First-principles data

Q: What does r²SCAN give for a (112) slab of tetragonal Mg2 Pd9 W1 (P4/mmm, tetragonal)?
A: The E_surf is 1.7 J m⁻².

Task: estimate the r2SCAN+rVV10 result for monoclinic Al1 F6 Li1 Na2 (P2₁/c, monoclinic).
Answer: bulk elastic modulus 70 GPa

Task: estimate the r2SCAN+U result for orthorhombic Ba1 O6 V2 (C222, orthorhombic).
Answer: calculated density 3.92 g cm⁻³ and formation energy with respect to competing phases -11 meV/atom

Q: What does r2SCAN+rVV10 give for monoclinic Ga1 In1 Te3 (Cc, monoclinic)?
A: The bulk elastic modulus is 28 GPa.